Calculated properties

At the DFT-r2SCAN level, N replacing O near the interface of an amorphous HfO2 layer on amorphous In3GaZn2O8 (distance to interface 1 = 0.5 Å, in a-HfO2, nearest neighbors 2 × Hf, 1 × In, 1 × Zn) (remark: one site in one model; a metastable level in HSE06; includes a wider rearrangement of the stack; the same calculation in HSE06 missed its lab check) shows a Fermi level above the amorphous In3GaZn2O8 VBM at which charge states +1 and 0 have equal formation energy of 0.60 eV.
At the binary-encounter-Bethe (BEB) theory on Hartree-Fock orbitals with an ωB97M-V threshold level, gaseous ScCl2(NiPr2) (name: dichloro(diisopropylamido)scandium) (remark: not checked against measurements) shows a peak total electron-impact ionisation cross-section of 26.6 Å² and an E(σ_max) for electron-impact ionization of 75 eV.
According to DD-r²SCAN, Hf on In's site next to interstitial O in bixbyite In2O3 (Ia-3) (in its lowest form at each charge) (remark: not checked against measurements) has a lowest principal value of the defect elastic dipole, q = -1, Fermi energy at the valence-band maximum (expansion positive) of 3.6 eV, an elastic dipole P_mid (intermediate eigenvalue, positive for outward expansion of the crystal), charge -1, E_F = VBM of 9.0 eV and a largest principal elastic dipole component, q = -1, Fermi level referenced to and set at the VBM (positive sign for lattice dilation) of 9.7 eV.
At the RPBE + harmonic transition-state theory on rescaled r²SCAN geometries and vibrations level, Ar hopping between interstitial positions in TiAlN2 (I41/amd) (Ar on the N site with that atom kicked out in the ground state, along the fastest diffusion direction, in the (001) plane) (remark: not checked against measurements; the small cell strains the interstitial, raising its energy; the small cell strains the saddle, raising its energy; most of the impurity would be trapped at vacancies, so a measured diffusivity would be lower) shows a log₁₀[D(100 °C)/(m² s⁻¹)] of -37.3, a log₁₀[D(400 °C)/(m² s⁻¹)] of -23.7, a log₁₀[D(800 °C)/(m² s⁻¹)] of -17.4, an activation energy for diffusion from the Arrhenius slope at 400 °C of 2.27 eV and a log10 D_0 (D_0 in m²/s, T = 400 °C) of -6.7.
At the r²SCAN on r²SCAN+rVV10 geometries level, an F atom (bonded to Mo; accepting 2 H bonds from N) of intact adsorbed MoF6 on β-Si3N4(0001) (6.0 OH/nm², 6.0 NH/nm²) (adsorption density 0.67 nm⁻²) (remark: the surface is metastable, as it has a lower form; a bond of the surface opens) shows a ground-state partial charge on F from Bader analysis of -0.66 e.
At the DFT-r2SCAN level, a Zn atom (bonded to 3 O and 1 H; to 4 O without the defect; 1.90 Å from the defect) at an O vacancy holding two H (charge 0; as two H on metals; the missing O was bonded to 1 In and 3 Zn; nearest metals Zn at 1.8 Å, In at 1.9 Å, Zn at 2.0 Å, Zn at 3.2 Å and Zn at 3.2 Å) in low-density amorphous InGaZnO4 (4.75 g/cm³) (remark: not checked against measurements; a learned potential made the glass; includes a lasting rearrangement of the glass; with the core hole its sign may differ) shows an initial-state contribution to the Zn 1s binding energy shift from the average over Zn atoms in the defect-free film of 0.82 eV and a ΔE_B(Zn 1s, initial state) with respect to the same site in the defect-free cell of 0.96 eV.
At the DFT-r2SCAN level, Cu on Ga's site at the As core of the perfect 60° dislocation in GaAs (F-43m) (Burgers vector 1/2⟨110⟩, line along ⟨110⟩, glide plane (111), core structure: glide set, with a 5/7 ring and a single period, one defect per 16.0 Å of line) (remark: not checked against measurements) shows a 0/-2 charge-state transition energy at the dislocation core, referenced to the bulk valence band edge of 0.65 eV, a +1/0 charge-state transition energy in the bulk crystal, away from the dislocation, referenced to the bulk valence band edge of 0.01 eV, a 0/-1 charge-state transition energy in the bulk crystal, away from the dislocation, referenced to the bulk valence band edge of 0.12 eV and a -1/-2 charge-state transition energy in the bulk crystal, away from the dislocation, referenced to the bulk valence band edge of 0.40 eV.
At the optB88-vdW//rev-vdW-DF2 level, the reaction Ni(EtCp)2* → Ni(EtCp)* + (EtCp)* on Al/Ni-terminated NiAl(110) precovered with 11.0 H per nm² (slab cell with a surface area of 1.64 nm²) (remark: the same calculation in rev-vdW-DF2 missed its lab check on clean surfaces' barriers; any barrier to entering the layer is left out) shows an energy of the activated complex relative to the reactant in the gas phase of -0.46 eV.
At the HSE06-D3(BJ)//r²SCAN+rVV10 level, the reaction Al(CF3COO)2* + F* → Al vacancy + AlF(CF3COO)2(g) at a top Al atom (originally bonded to 6 F) on 6-fold site of α-AlF3(01-12) (1.92 nm² slab cell) (remark: not checked against measurements; a state may be metastable) shows an etch product desorption energy of 6.11 eV.
At the DFT-HSE06 level, B on Mg's site next to Na on Mg's site in MgO (Fm-3m) (charge -1, spin 1/2, about Cs symmetry, nucleus: O with 1 B at 1.52 Å, 4 Mg at 2.08 to 2.44 Å and 1 Na at 2.19 Å, 1.52 Å from the atom with the most spin, mean of 2 alike) shows an isotropic ¹⁷O hyperfine constant A_iso of -61.4 MHz, a ¹⁷O anisotropic HFCC A_aniso (A∥ = A_iso + 2A_aniso) of -5.94 MHz, a C_Q(¹⁷O) of -4.89 MHz, an asymmetry parameter η of 0.37, a N↑ − N↓ in the atom's Voronoi cell of 0.043 electrons and a local s-channel spin population (PAW-sphere projection) of 0.006 electrons.
At the HSE06 on r²SCAN geometries level, interstitial Li at the Si core of the 30° Shockley partial in SiC (F-43m) (Burgers vector 1/6⟨112⟩, line along ⟨110⟩, glide plane (111), core structure: glide set, with its core atoms paired along the line, one defect per 12.3 Å of line) (remark: not checked against measurements) shows an equilibrium charge state q at the dislocation core for E_F = E_VBM + E_g/2 of 1 e and a thermodynamically stable defect charge state in bulk, midgap Fermi level of 1 e.
According to r²SCAN+rVV10 + harmonic transition-state theory on rescaled rev-vdW-DF2 geometries and vibrations, outward diffusion of N at the Si/Ti-terminated C54-TiSi2(131) surface (cell axes ordered a < b < c, 1.4 N/nm², subsurface (0–2.15 Å) → surface, most stable sites) (remark: not checked against measurements; almost no barrier, so only a formal rate) has a log₁₀[k(200 °C)/s⁻¹] of 13.0, a log₁₀[k(300 °C)/s⁻¹] of 13.0 and a log₁₀[k(400 °C)/s⁻¹] of 13.0.
At the r²SCAN+rVV10//rev-vdW-DF2 level, Si(CH3)3(OH)(ads) → Si(CH3)3(ads) + OH(ads) on W(110) (remark: the same calculation in rev-vdW-DF2 missed its lab check) shows a transition-state energy relative to the adsorbed reactant of 0.57 eV and an energy of the activated complex relative to the reactant in the gas phase of -0.67 eV.
According to optB86b-vdW on r²SCAN geometries, Ta diffusion by exchange with a vacancy in ScAl (Pm-3m) (on the Sc sublattice, in a pair with one Sc vacancy) (remark: the same calculation in r2SCAN missed its lab check) has an activation energy for diffusion with a frozen-in vacancy concentration of 1.60 eV.
At the HISS level, V_O–H complex near the a-Al2O3/a-InGa3Zn2O8 interface (within non-crystalline Al2O3, 2.0 Å from interface no. 1) (remark: one site in one model; the defect moves or rebonds away from this site; an unsure charge correction; a lower structure may be missing; the passivant doesn't stay bonded at the defect; includes a wider rearrangement of the stack; not checked against measurements) shows a ΔE of the passivation reaction with H2 molecules as reference, E_F = midgap of a-InGa3Zn2O8 (ΔE < 0 exothermic) of -2.04 eV.
According to HSE06 on r²SCAN geometries, an O atom (bonded to 1 In, 1 Ga and 1 Zn; to 1 In, 1 Ga and 2 Zn without the defect; 3.14 Å from the defect) at interstitial H (charge +1; as a hydroxyl; nearest metals Zn at 2.4 Å, Zn at 2.5 Å, Zn at 2.7 Å, Zn at 2.8 Å and Ga at 3.1 Å) in amorphous In-Ga-Zn oxide (In:Ga:Zn = 3:1:2) (remark: such values missed their lab check; a learned potential made the glass) has an electric quadrupole coupling constant C_Q of the O-17 nucleus of 5.26 MHz.
According to DFT-r2SCAN, Al on a Ru site at the Σ7 (321)[-111] symmetric tilt grain boundary of CsCl-structured RuAl (substituting on the most compressed Ru site, one antisite atom per 1.00 nm²) (remark: not checked against measurements) has an impurity segregation energy with respect to a substitutional lattice site in bulk RuAl (negative if bound) of -0.47 eV.
According to DFT-r2SCAN, the Ge-Hf pair (Ge_Al–Hf_Al) in wurtzite AlN (q = -2) has a Bader charge on a single N atom at 3.1 Å from the defect centre of -2.23 e, a ⟨q_Bader⟩ over 2 Al atoms at 3.3 Å from the defect centre of 2.41 e, a Bader charge on a single N atom at 3.4 Å from the defect centre of -2.30 e, a Bader charge on a single Al atom at 3.7 Å from the defect centre of 2.44 e, a Bader charge on a single N atom at 4.2 Å from the defect centre of -2.41 e and a Bader charge on a single N atom at 4.3 Å from the defect centre of -2.40 e.
At the PBE0-D3(BJ)//ωB97X-D3(BJ) level, the oxidative addition of SiH2Cl2 to Ir(hfac)(CO) in the gas phase, giving Ir(SiH2Cl)(hfac)Cl(CO) (hfac: hexafluoroacetylacetonate) (remark: the same calculation in ωB97M-V missed its lab check on transition metals' reaction enthalpies) shows a Δ_rH(298 K) of -189.3 kJ mol⁻¹.
According to HISS + transition-state theory with r²SCAN prefactors, O_i in a-In-Ga-Zn-O (In:Ga:Zn = 1:1:2) (mean of the values at the individual sites) (remark: a learned potential made the glass; not checked against measurements; it may sooner change its charge at some sites; a lower hop is often missed) has a log10 k_hop for the excess oxide ion by its lowest-barrier hop, k in s⁻¹, q = -2, 100 °C of 0.2, a log10 k_hop for the excess oxide ion by its lowest-barrier hop, k in s⁻¹, q = -2, 250 °C of 4.0 and a log10 k_hop for the excess oxide ion by its lowest-barrier hop, k in s⁻¹, q = -2, 400 °C of 6.1.
According to PBEsol on HSE06 geometries, Ir at the Ga position (Ir_Ga) in wurtzite GaN (charge +1, spin 1/2, about Cs symmetry, nucleus: Ga with 4 N at 1.93 to 1.99 Å, 3.13 Å from the atom with the most spin, mean of 2 alike) has an e²qQ/h for ⁶⁹Ga of 14.3 MHz and a N↑ − N↓ in the atom's Voronoi cell of 0.001 electrons.
According to r²SCAN+rVV10, the band of the Ge-H stretch of GeH bonded to Ge and two Si (one mode per cell) at the reacting site before the step Br* + H* → HBr(g) (at two bonded surface atoms (Ge-Br and Ge-H)) on otherwise H-saturated Si(110) surface (1.3 nm² per periodic cell) (remark: not checked against measurements) has an out-of-plane IR intensity per cell of 11 km/mol.
According to r²SCAN + T-matrix, Zn at the Cd position (Zn_Cd) in zincblende CdTe (F-43m) (uncharged) (remark: not checked against measurements; a lower structure may have been missed; this charge state may not be the stable one) has a f_res,min from the phonon scattering phase shifts, sharp or broad resonance of 1.6 THz.
At the B3LYP-D4/C-PCM level, the second activated complex formed when an aqueous HF2⁻ ion cleaves the titanium–oxygen bond of the TiO2 model compound Ti(OH)3-OTi(OH)3 (no further explicit waters, etchant at 1 mol/L, a path on which the metal first binds the new group; at this point: Ti-F forms) shows a titanium–oxygen separation along the bond to the leaving group of 1.815 Å, an imaginary-mode frequency ν_i (magnitude) of 143 cm^-1, a d(Ti–F) of the forming bond of 2.714 Å and an angle between the incoming and leaving groups at the reaction center of 84 deg.